Calculated properties

Within LAK on r²SCAN geometries, an O atom (neighbours Zn at 1.83 Å (which has 3 O), In at 2.19 Å (6 O), In at 2.25 Å (5 O); 2.84 Å from the defect) at an O vacancy (charge +1; the missing O was bonded to 2 In, 1 Ga and 1 Zn; nearest metals Zn at 1.9 Å, Ga at 2.0 Å, In at 2.5 Å, In at 2.7 Å and Ga at 3.2 Å) in amorphous In-Ga-Zn oxide (In:Ga:Zn = 4:1:1) (remark: not checked against measurements; a learned potential made the glass; the structure isn't a minimum in HSE06; this form is never the stable one in HSE06) is found to have a ¹⁷O a_iso of -24.3 MHz, a smallest-magnitude principal value of the ¹⁷O hyperfine tensor of -13.0 MHz, a principal value of A(¹⁷O) with the second-largest magnitude of -13.9 MHz and a principal ¹⁷O hyperfine coupling constant of largest magnitude of -46.0 MHz. Within r²SCAN+rVV10 on rev-vdW-DF2 geometries, an ordered monolayer of C6H6O (R-OH → RO* + ½ H2, R = phenyl) on bare Rh(111) surface (remark: not checked against measurements; a small difference, which magnifies errors; at one density or more, a ring has leant over, and binds through its carbons) is found to have a ΔE per added molecule (3.22 → 4.02 molecules/nm², ΔE < 0 favorable) of -3.2 eV and a ΔE per added molecule (4.02 → 4.60 molecules/nm², ΔE < 0 favorable) of 4.1 eV. Within HSE06 (partly with r²SCAN force constants) + T-matrix, a S atom occupying a N lattice site in wurtzite AlN (in the q = +1 charge state) (remark: not checked against measurements; the defect's scattering is probably a little low; a charged defect's resonance can depend on the cell's size) is found to have a first (lowest) phonon-scattering resonance frequency, from phase shifts, whether sharp or broad of 5.3 THz. The band of the antisymmetric deformation of CH3 bonded to Al (2 modes per cell) at the reacting site before the step AlMe2* → AlMe* + Me* (earlier: AlMe3 monomer dissociates at its bond to Me) on clean Ru(0001) surface (1.0 nm² surface cell) was studied in GGA-PBEsol (remark: not checked against measurements; one Me had left the Al atom beforehand, which the equation doesn't show; other bonds also changed, which the equation doesn't show), where its out-of-plane IR intensity per cell equals 0.0 km/mol. Within DD-RSH-CAM, a Fe atom occupying an In lattice site in ordered In0.25Al0.75P (space group P-43m, no. 215) (ordered alloy) (remark: this method missed its lab check) is found to have a most positive stable charge state of 0.00 e and a lower limit of the stable charge states of -1 e. Within harmonic transition-state theory on r²SCAN+rVV10//rev-vdW-DF2, the surface reaction MoO2Br2_ads → MoOBr2_ads + O_ads on Mo(110) with 3.6 × 10¹⁴ cm⁻² of preadsorbed C2H5 (supercell area of 1.12 nm²) (remark: the same calculation in rev-vdW-DF2 missed its lab check on clean surfaces' barriers; the layer rearranges into a higher form than its reference, and a lower one may exist; may be too fast, as any rise to the separated fragments isn't counted) is found to have a log10 k_f(200 °C) in s⁻¹ of 11.4, a log10 k_f(300 °C) in s⁻¹ of 11.6, a log10 k_f(400 °C) in s⁻¹ of 11.7 and a common logarithm of the reaction probability per surface collision from the gas phase at 300 °C, layer blocking not included of 0.0. a 5-layer stack of InSe in AbbA BccB AbbA CaaC AbbA stacking (stacking written from the bottom layer up, anion sites capitalized) was studied in r²SCAN+rVV10, where its fixed lattice constant (a = a_monolayer) equals 4.005 angstrom. Within r²SCAN+rVV10, initially bare diamond(100), with symmetric dimers (2×1), after adsorbing 15.8 HF per nm² (1.01 nm² cell) (remark: r2SCAN+rVV10's magnetism here may be an artefact; this method missed its lab check on level shifts) is found to have a VBM of the upper half of the slab vs. vacuum of -7.09 eV and a conduction band edge of the slab's upper half on the absolute (vacuum) scale of -1.95 eV. Within GGA-PBEsol, Au diffusing interstitially in hafnon (HfO4Si) (path: the lowest for long-range travel along one line, charge +1) (remark: not checked against measurements) is found to have a ΔP_min, lowest principal value of the transition-state elastic dipole tensor less the orientational average of the ground-state one (P > 0 for expansion) of -2.7 eV, a ΔP_2 (ΔP_1 ≤ ΔP_2 ≤ ΔP_3), principal values of the saddle-point elastic dipole minus the orientation-averaged ground-state dipole, positive = expansive of -1.6 eV and a largest principal value of the saddle-point elastic dipole tensor relative to the orientationally averaged ground-state dipole tensor (positive for lattice expansion) of 2.3 eV. NbN (space group Fm-3m) (in tension along [211], other stresses relaxed) was studied in r2SCAN meta-GGA (remark: in r2SCAN the structure is unstable, or nearly so, even before it's strained), where its transverse strain ε_[01-1] under an applied tensile strain of 15% equals -3.2 %, its transverse strain ε_[01-1] under an applied tensile strain of 17.5% equals -3.4 %, its transverse strain ε_[01-1] under an applied tensile strain of 20% equals -3.6 %, its transverse strain ε_[01-1] under an applied tensile strain of 22.5% equals -3.8 %, its transverse strain ε_[01-1] under an applied tensile strain of 25% equals -4.2 % and its transverse strain ε_[01-1] under an applied tensile strain of 26.2% equals -4.3 %. O vacancy near the amorphous La2O3/amorphous SiO2 interface (z = 4.9 Å into a-La2O3 (z = 0 at interface 2), bonding neighbors: 4 La) was studied in HISS (remark: one site in one model; the glass itself may hold the carrier; the same calculation in HSE06 missed its lab check), where its thermodynamic transition level ε(+1/0) relative to the valence band maximum of amorphous La2O3 equals 4.81 eV. H2/Al3Ti(110) (Al-terminated, Al precoverage 17.1 nm⁻²) (supercell area of 1.4 nm²) was studied in optB88-vdW//rev-vdW-DF2 (remark: the same calculation in rev-vdW-DF2 missed its lab check on clean surfaces), where its binding energy to the surface (negative if bound) equals -0.05 eV and its ΔE_ads relative to the clean surface (positive = weaker adsorption) equals 0.01 eV. the aqueous conversion of [Ru(C2H3O2)(OH)3(H2O)2] (octahedral, triplet, ligand bound by 1 carboxyl O) to [Ru(C2H3O2)(OH)3(H2O)] (trigonal bipyramidal, singlet, ligand bound by 1 carboxyl O) (balanced by liquid water; ligand, in any protonation state: acetate) was studied in ωB97M-V/SMD//B3LYP-D4 with 12 explicit outer waters and a learned potential's vibrations (remark: not checked against measurements; unsure by about 10 kJ/mol), where its Gibbs energy change under standard-state conditions at 25 °C equals 24.0 kJ/mol. Within binary-encounter-Bethe (BEB) theory on G0W0 levels//ωB97X-D3(BJ), gaseous Si(allyl)F3 (name: (allyl)trifluorosilane) (remark: not checked against measurements) is found to have a 100 eV total electron ionisation (EI) cross-section of 12.8 Å², a 200 eV total electron ionisation (EI) cross-section of 10.9 Å², a 500 eV total electron ionisation (EI) cross-section of 6.81 Å² and a 1000 eV total electron ionisation (EI) cross-section of 4.23 Å². Vacancy-mediated Bi diffusion in CZr (space group Fm-3m, no. 225) (substitutional on the C site, paired with a C vacancy, chemical potentials limited by the elemental phases or spontaneous vacancy formation, competing compounds neglected) was studied in RPBE on r²SCAN geometries (remark: the same calculation in r2SCAN missed its lab check; diffusion in real samples may be far faster), where its diffusion activation energy at the equilibrium vacancy concentration under Zr-rich conditions equals 3.08 eV and its diffusion activation energy at the equilibrium vacancy concentration under C-rich conditions equals 3.95 eV. Within r2SCAN meta-GGA, a Zn atom (bonded to 4 O; 2.71 Å from the defect) at an O vacancy with one H 4.2 Å away (charge -1; as H on metal; the missing O was bonded to 4 Zn; the metals nearest to the vacant site are Zn at 1.5 Å, Zn at 1.7 Å, In at 2.1 Å, Zn at 2.7 Å and Zn at 3.3 Å) in amorphous In-Ga-Zn oxide (In:Ga:Zn = 1:1:4) (remark: such values missed their lab check; a learned potential made the glass; it may ionize in a larger cell; metals trap two of the electrons, and in HSE06 such forms are almost never as stable as charge +1) is found to have a QCC C_Q for Zn-67 of 27.9 MHz and a quadrupole asymmetry parameter η of 0.71. Within r²SCAN+rVV10 on rev-vdW-DF2 geometries, an ordered monolayer of the alcohol C8H18O (R-OH → RO* + H*, R = octyl, H* on a surface anion) on adsorbate-free rutile-type TiO2(110) (areal density 3.49 nm⁻², 2-molecule supercell) (remark: not checked against measurements; sensitive to the slab's thickness; protons moved, so the layer isn't quite the equation's product) is found to have a SAM formation energy per molecule vs the unfunctionalized surface and gas-phase precursor (negative if exothermic) of -1.93 eV. Within optB88-vdW on rev-vdW-DF2 geometries, an ordered monolayer of the phosphonic acid C6H7O3P (R-PO(OH)2 → RPO3H* + ½ H2, R = phenyl) on bare Cu(110) surface (areal density 4.46 nm⁻², 2-molecule supercell) (remark: not checked against measurements; noisy by about 0.05 eV) is found to have a WF of the uncoated surface of 4.74 eV. the aqueous cleavage of the Ga-O bond of Ga(OH)F(H2O)-OGa(OH)2(H2O) (a cluster model of Ga2O3) by H3PO4 (3 further explicit waters, etchant at 1 mol/L, a path on which the metal first binds the new group) was studied in ωB97M-V/SMD//B3LYP-D4 (remark: this method missed its lab check; includes the metal's uptake of water; the metal may hold too few waters; forms with a further bridge, which can be much lower, were left out), where its ΔG(separated reactants → reactant complex) at 25 °C equals -52.1 kJ/mol, its activation free energy from the separated reactants to the first transition state (Ga–O bond formation) at 25 °C equals -24.8 kJ/mol, its ΔG of the intermediate vs. separated reactants (bond intact, new ligand other than H2O on the metal, 25 °C) equals -69.0 kJ/mol, its Gibbs free energy of TS2 (Ga–O bond cleavage) relative to the separated reactants at 25 °C equals -11.7 kJ/mol and its Gibbs energy ΔG of the post-reactive complex relative to the reactants at infinite separation (25 °C) equals -57.9 kJ/mol. the aqueous cleavage of the Si-O bond of Si(OH)2F-OSiH3 (a cluster model of SiO2) by H3PO4 (6 further explicit waters, etchant at 1 mol/L, associative path) was studied in r²SCAN-D4/SMD//B3LYP-D4 (remark: this method missed its lab check; the change with temperature is unreliable), where its log10 k (Eyring, per bond, k in s⁻¹, 80 °C, 1 M etchant) equals 2.8 and its log10 k (Eyring, per bond, k in s⁻¹, 160 °C, 1 M etchant) equals 2.6. A Zn atom (bonded to 4 O; 4.00 Å from the defect) at an O vacancy holding two H (charge 0; as two H on metals; the missing O was bonded to 1 Ga and 2 Zn; nearest metals Ga at 1.9 Å, Zn at 1.9 Å, Zn at 2.1 Å, Zn at 3.1 Å and Ga at 3.3 Å) in amorphous In-Ga-Zn oxide (In:Ga:Zn = 1:1:2) was studied in HSE06 on r²SCAN geometries (remark: such values missed their lab check; a learned potential made the glass), where its QCC C_Q for Zn-67 equals 37.9 MHz. Within r²SCAN on HSE06 geometries, a native Si interstitial in 3C-CSi (space group F-43m, no. 216) (3C polytype, charge +2, spin 1, about C3v symmetry, nucleus: C with 4 Si at 1.82 to 1.90 Å, 3.66 Å from the atom with the most spin, mean of 9 alike) (remark: the ground state is unsure; the cell is far too small for this state; in a test radical the isotropic part was over 25% off the all-electron value) is found to have a ¹³C Fermi contact term a of 12.1 MHz and a ¹³C anisotropic hyperfine parameter b (A∥ = a + 2b) of 0.04 MHz. Within HSE06 on r²SCAN geometries, an O atom (bonded to 2 In and 1 Ga; 3.93 Å from the defect) at interstitial H (charge +1; as a hydroxyl; nearest metals In at 2.5 Å, In at 2.6 Å, In at 2.8 Å, Ga at 2.9 Å and In at 3.0 Å) in amorphous In-Ga oxide (In:Ga = 2:1) (remark: such values missed their lab check; a learned potential made the glass; includes a lasting rearrangement of the glass) is found to have a C_Q (e²qQ/h) of ¹⁷O of 4.66 MHz. gaseous Ru(cod)(CO)3 (name: tricarbonyl(1,5-cyclooctadiene)ruthenium) was studied in G0W0@ωB97X-D3(BJ)//ωB97X-D3(BJ) (remark: not checked against measurements), where its vertical ionization energy from occupied level 19 (counted from the HOMO, degenerate levels as one) equals 15.8 eV, its vertical ionization energy from occupied level 20 (counted from the HOMO, degenerate levels as one) equals 15.9 eV, its vertical ionization energy from occupied level 21 (counted from the HOMO, degenerate levels as one) equals 16.8 eV, its vertical ionization energy from occupied level 22 (counted from the HOMO, degenerate levels as one) equals 17.4 eV, its vertical ionization energy from occupied level 23 (counted from the HOMO, degenerate levels as one) equals 18.2 eV and its vertical ionization energy from occupied level 24 (counted from the HOMO, degenerate levels as one) equals 18.5 eV. gaseous SnH2I (name: dihydridoiodotin) was studied in binary-encounter-Bethe (BEB) theory on G0W0 levels//ωB97X-D3(BJ) (remark: not checked against measurements), where its electron energy at the peak of the ionisation cross section equals 50 eV. the intermediate in the aqueous cleavage of the Si-O bond of Si(CH3)(OH)2-OSiH3 (a cluster model of a low-k organosilicate) by water (no further explicit waters, etchant at 1 mol/L, associative path; at this point: adduct) was studied in ωB97M-V/SMD//B3LYP-D4, where its Si-O WBO (bond to leaving group) equals 0.56, its central Si atomic charge (IAO) equals 1.80 e and its charge of the departing O atom in the intrinsic atomic orbital basis equals -1.04 e. Ar migration by the interstitial mechanism in OsAl (space group Pm-3m) was studied in RPBE on rescaled r²SCAN geometries (remark: not checked against measurements; the small cell strains the interstitial, raising its energy; the small cell strains the saddle, raising its energy), where its migration barrier for 3D diffusion without ZPE correction equals 0.52 eV and its 3D diffusion barrier with r2SCAN zero-point correction equals 0.51 eV. An O atom (bonded to 3 Ga at 1.81 to 1.98 Å) in In-Ga-O in the amorphous phase (In:Ga at. ratio 1:5) (defect-free quenched configuration #6) was studied in LAK on r²SCAN geometries (remark: such values missed their lab check; a learned potential made the glass), where its C_Q (e²qQ/h) of ¹⁷O equals 4.46 MHz. The band of the symmetric N-C stretch of CH3 bonded to N (one mode per cell) at the reacting site after the step SiMe3(NMe2) → SiMe3* + NMe2* on bare m-ZrO2(-111) (1.3 nm² surface cell) was studied in GGA-PBEsol (remark: the product may have lower forms), where its mean bond length ⟨r⟩ of the stretching bonds equals 1.466 angstrom. Within HSE06 hybrid DFT, Zr on Mg's site in MgO (space group Fm-3m) (net spin 1 μB at charge +1 and 2 μB at charge 0) (remark: such energies were too low in their lab check) is found to have a vertical excitation energy from the defect level to the CBM, initial charge state 0 of 1.92 eV and an E_em for hole capture at q = 0 (vertical, if radiative) of 4.62 eV. A Pd atom occupying a Hf lattice site in monoclinic HfO2 (charge +1, spin 1/2, about C1 symmetry, nucleus: O with 3 Hf at 2.04 to 2.18 Å, 2.72 Å from the atom with the most spin) was studied in r²SCAN on HSE06 geometries, where its quadrupolar coupling constant χ of oxygen-17 equals 1.36 MHz and its Voronoi atomic spin population ρ equals 0.074 electrons. a Ga vacancy near the interface of HfO2 on GaAs(110) (1.1 Å into the GaAs from interface 2, the lower (110) face of GaAs against HfO2, at a site bonded to 3 As + 1 O) was studied in HSE06 hybrid DFT (remark: one site in one model; the defect moves or rebonds away from this site), where its M_tot (spin) for charge state +1 equals 0.00 μ_B and its shortest As-As distance across the vacancy in charge state +1 equals 2.61 angstrom.